First-principles data

formula & method & remark & 0 K thermochemical threshold energy [eV] \\
\hline
gas-phase dissociative ionization e⁻ + SnCl3(NHtBu) → SnCl3⁺ + NHtBu + 2 e⁻ & B2GP-PLYP-D3(BJ)//ωB97X-D3(BJ) & not checked against measurements & 11.60 \\
the gas-phase ion-pair formation e⁻ + CCl2I2 → CCl2I⁺ + I⁻ + e⁻ & CCSD(T)//ωB97X-D3(BJ) & not checked against measurements & 6.48 \\